Computed values

With DD-PBE0, we obtain for interstitial O in amorphous In-Ga-Zn oxide (In:Ga:Zn = 1:1:2) (at a site where it rests at charge 0 as a peroxide ion, with O bonded to Zn at 1.96 Å, In at 2.16 Å, and O bonded to Zn at 2.00 Å, Zn at 2.25 Å, Fermi level at the conduction band minimum, against ½O2) (remark: a learned potential made the glass; not checked against measurements, and a related check on crystals missed; a single hole may be bound too weakly; one site in one model) an E^f (q = -1) of 0.13 eV.
With DD-PBE0, we obtain for chlorine interstitial defect in a-In-Zn-O, In/Zn = 1/1 (at a site where it rests at charge -1 as a chloride ion, with Cl bonded to In at 2.51 Å, Zn at 2.57 Å, Zn at 2.69 Å, Zn at 2.75 Å, Fermi level at the conduction band minimum, against ½Cl2) (remark: a learned potential made the glass; not checked against measurements; one site in one model) an E^f (q = -1) of -0.19 eV.
With rev-vdW-DF2, we obtain for the CH3NC(CH3)NCH/Cu(111) adsorption system (remark: this method missed its lab check) a ΔE_f (vs. CH4(g), NH3(g), H2(g)) of 5.35 eV.
Calculations on cyclo-C(CHC)CHCHCHCH_ads at the Co(0001) surface with rev-vdW-DF2 (remark: this method missed its lab check) yield an E_f (vs. CH4(g), H2(g)) of 6.88 eV.
With HSE06 (relaxed in HSE06), we obtain for fluorine incorporated in place of oxygen in an amorphous oxide of In, Ga and Zn in the atomic ratio 3:1:2 (mean over sites, Fermi level at the conduction band minimum, against ½F2 and ½O2) (remark: a learned potential made the glass; not checked against measurements; some sites trap no further electrons; some of its traps are shallow in r2SCAN, and may ionise in a larger cell) an E^f (q = -1) of 0.60 eV.
Calculations on the B2/Ru(10-15) adsorption system with optB88-vdW//rev-vdW-DF2 (remark: the same calculation in rev-vdW-DF2 missed its lab check; some starts fell apart, so it may be short-lived) yield an E_f (vs. BH3(g), H2(g)) of -2.55 eV.
With RPBE//rev-vdW-DF2, we obtain for Ti(NH3)Cp2 adsorbed on N/Ti-terminated TiN(100) (remark: the same calculation in rev-vdW-DF2 missed its lab check) a formation energy referenced to solid Ti and gas-phase CH4, NH3 and H2 of 12.70 eV.
Calculations on atomic O adsorbed on Mo(110) precovered with 1.7 PhEt per nm² (1.75 nm² cell, PhEt: ethylbenzene) with optB88-vdW//rev-vdW-DF2 (remark: the same calculation in rev-vdW-DF2 missed its lab check on clean surfaces; the search may have missed a lower arrangement of the layer) yield an E_f (vs. H2O(g), H2(g)) of -1.97 eV.
Calculations on the Rh(CH2CHCH)/Rh(111) adsorption system with r2SCAN+rVV10//rev-vdW-DF2 (remark: the same calculation in rev-vdW-DF2 missed its lab check; the slab's lower magnetic state isn't used) yield a formation energy referenced to solid Rh and gas-phase CH4 and H2 of 3.57 eV.
Calculations on Al(CH3CH(CH2)CH3)2Cp adsorbed on Al-terminated γ-TiAl(110) with rev-vdW-DF2 (remark: this method missed its lab check; some starts fell apart, so it may be short-lived) yield an E_form vs. Al(CH3CH(CH2)CH3)2Cp(g) of -0.89 eV and a formation energy referenced to solid Al and gas-phase CH4 and H2 of 10.00 eV.
With r2SCAN, we obtain for F on O's site in amorphous In-Zn oxide (In:Zn = 1:2) (at an O site originally bonded to Zn at 1.92 Å, Zn at 1.99 Å, Zn at 2.08 Å, In at 2.10 Å, Fermi level at the conduction band minimum, against ½F2 and ½O2) (remark: a learned potential made the glass; not checked against measurements; one site in one model; in a larger cell the conduction band may take its electrons) an E^f (q = -1) of 1.05 eV.
Calculations on CH3C(CH)C(CH2)CH3 adsorption on Ru/Si-terminated CsCl-type RuSi(110) with RPBE//rev-vdW-DF2 (remark: the same calculation in rev-vdW-DF2 missed its lab check) yield an E_f (vs. CH4(g), H2(g)) of 7.17 eV.
With optB88-vdW//rev-vdW-DF2, we obtain for Mo(NH)F3 on Mo/N-terminated β-Mo2N(001) (remark: the same calculation in rev-vdW-DF2 missed its lab check) a formation energy referenced to solid Mo and gas-phase HF, NH3 and H2 of -5.07 eV.
Calculations on the F-for-O substitution in amorphous Ga-Zn oxide with 1 Ga to every 5 Zn (at an O site originally bonded to Ga at 1.84 Å, Zn at 1.96 Å, Zn at 2.06 Å, Zn at 2.15 Å, Fermi level at the conduction band minimum, against ½F2 and ½O2) with DD-PBE0 (remark: a learned potential made the glass; not checked against measurements; one site in one model; the ion has left its site, so it's more like an interstitial near a neutral vacancy) yield an E^f (q = -1) of -0.49 eV.
Calculations on a Si vacancy near the interface of SiO2 on Si(001) (model 3) (4.8 Å into the Si from interface 2, at a site bonded to 4 Si, Fermi level at the VBM of Si, against Si) with HISS (remark: one site in one model; the defect moves or rebonds away from this site; not checked against measurements) yield a defect formation energy E_f for q = -1 of 4.59 eV.
With rev-vdW-DF2, we obtain for Si2 adsorbed on Al/Ni-terminated NiAl(110) (remark: this method missed its lab check) an E_f (vs. SiH4(g), H2(g)) of -0.20 eV.
With r2SCAN+rVV10//rev-vdW-DF2, we obtain for CH3CH(CH3)NCH/NiSi(111) with mixed Ni/Si termination (remark: the same calculation in rev-vdW-DF2 missed its lab check) a ΔE_f (vs. CH4(g), NH3(g), H2(g)) of 2.66 eV.
Calculations on adsorbed TiF2 on Si-terminated C54-TiSi2(111) with rev-vdW-DF2 (remark: this method missed its lab check) yield a formation energy referenced to solid Ti and gas-phase HF and H2 of -3.53 eV.
With RPBE//rev-vdW-DF2, we obtain for H adatom on Ir(211) precovered with 9.1 NH per nm² (1.09 nm² cell) (remark: the same calculation in rev-vdW-DF2 missed its lab check on clean surfaces; the layer rearranges into a higher form than its reference, and a lower one may exist) an E_form (ref. H2(g)) of -0.14 eV and a ΔE_ads relative to the clean surface (positive = weaker adsorption) of 0.51 eV.
Calculations on SiCl adsorbed on Si-terminated CoSi2(111) with optB88-vdW//rev-vdW-DF2 (remark: the same calculation in rev-vdW-DF2 missed its lab check) yield a ΔE_f (vs. SiH4(g), HCl(g), H2(g)) of -1.28 eV.
With r2SCAN+rVV10//rev-vdW-DF2, we obtain for CH3N(CH2)CH3/RhAl(110) with mixed Al/Rh termination (remark: the same calculation in rev-vdW-DF2 missed its lab check) a ΔE_f (vs. CH4(g), NH3(g), H2(g)) of 2.33 eV.
With HISS, we obtain for chlorine incorporated in place of oxygen in an amorphous oxide of In, Ga and Zn in the atomic ratio 1:3:2 (at an O site originally bonded to Ga at 1.84 Å, Ga at 1.85 Å, Zn at 1.99 Å, Fermi level at the conduction band minimum, against ½Cl2 and ½O2) (remark: a learned potential made the glass; not checked against measurements; one site in one model) an E^f (q = +1) of 3.10 eV.
Calculations on cyclo[C(CH)CCHCHCH] adsorbed on Si-terminated PtSi(011) (axes b < a < c) with r2SCAN+rVV10//rev-vdW-DF2 (remark: the same calculation in rev-vdW-DF2 missed its lab check) yield an E_f (vs. CH4(g), H2(g)) of 7.34 eV.
Calculations on the Cl-for-O substitution in amorphous Ga-Zn oxide with 5 Ga to every 1 Zn (at an O site originally bonded to Ga at 1.87 Å, Ga at 1.93 Å, Ga at 1.95 Å, Fermi level at the conduction band minimum, against ½Cl2 and ½O2) with HSE06 (remark: a learned potential made the glass; not checked against measurements; one site in one model; includes a lasting rearrangement of the glass) yield an E^f (q = +1) of 3.29 eV and an E^f (q = -1) of 3.33 eV.